Computed values

[ωB97X-D3(BJ)] product complex for the gas-phase ligand-exchange reaction GaH₂(C₂H₅) + BH₃ → GaH₃ + BH₂CH₂CH₃, singlet: boron–carbon distance for the bond that the reaction forms = 1.59 Å, Mayer bond order of the B–C bond formed in the reaction = 1.09
[ωB97X-D3(BJ)] B(CH₃)₂(OH) + H₂O → B(CH₃)(OH)₂ + CH₄ (gas-phase protonolysis): B–C bond distance (reacting bond, first reactant) = 1.58 Å, B-C Mayer BO (reacting bond, reactant 1) = 1.18, B partial charge in the first reactant (Hirshfeld scheme) = 0.23 e, r(H-O) for the reacting bond of reactant 2 = 0.96 Å, H-O Mayer BO (reacting bond, reactant 2) = 1.00